Simulation summary

compound; space group; system; theory; calculated electronic band gap [eV]; measured
orthorhombic IrNi₅; Cmmm; under biaxial strain of -2.25% in the (010) plane, other dimensions fixed; DFT-r2SCAN; 0.00; -
trigonal MgCd₇S₈; P3m1; -; DSH; 3.02; -
monoclinic CaPb₂SnTe₄; P2/m; +1.2% uniaxial strain parallel to [001]; DD-r2SCANH; 0.90; -
orthorhombic TiSi₂C₃; Pmm2; at the lattice parameters of ZrSi₂C₃; DFT-r2SCAN; 1.45; -
monoclinic CuNbO₃; C2/m; +2.4% (001) biaxial strain; BLYP; 1.07; unstrained CuNbO3 (monoclinic, C2/m): band gap 2.0 eV
Cs2NiO2; I4/mmm; -; r2SCAN50; 7.48; -
NiFBr; P21/m; -; HISS; 4.15; -
orthorhombic GaAlB₂N₄; Amm2; +1.6% (001) biaxial strain; DFT-r2SCAN; 3.59; -